DFT results

Q: What does DFT (r2SCAN) give for S_i in bcc Mo at the asymmetric Σ75 GB (3 4̄ 0)/(2 1̄1 10), 52.2° (site at rank 2 of 93 in descending stability according to a machine-learned interatomic potential, solute atoms per area 0.67 nm⁻²)?
A: The shortest S-Mo distance is 2.32 Å, the Bader charge of the S solute is -1.26 e and the Voronoi volume of the S solute is 13.3 Å³.